Calculated properties

According to r²SCAN, a rhombohedral Ti3HfC3N(01-18) slab in R3m, No. 160 (remark: on the second side of (01−18), N next to Hf, H to C) has a NH3 dissociated-state energy with the fragments next to each other (r2SCAN meta-GGA) of -1.01 eV.